DFT results

Q: What does DFT (PBE) give for NbW2MoSe8 (space group Pmm2, no. 25) (-0.75% isotropic strain within the (010) plane) (remark: doubtful: the average over energy may be far from the value at the Fermi level itself, and can even change the other way)?
A: The density of states within about 0.4 eV of the Fermi energy is 0.257 states/eV per atom.

Q: What does DFT-LDA give for TiVSi4 (space group P2/c, no. 13) (uniaxial strain ∥ [100]: +1%)?
A: The density of states within about 0.4 eV of the Fermi energy is 0.378 states/eV per atom, the E(ε) − E(0) is 0.942 meV per atom and the applied uniaxial stress (σ > 0 for tension) is 2.441 GPa.

Task: estimate the PBE+D3(BJ) result for B6N5Sb (space group Cm, no. 8).
Answer: density of states within about 0.4 eV of the Fermi energy 0.076 states/eV per atom

Task: estimate the DFT-LDA result for W2MoReSe8 (space group P3m1).
Answer: density of states within about 0.4 eV of the Fermi energy 0.249 states/eV per atom and largest atomic spin magnetic moment 0.005 Bohr magnetons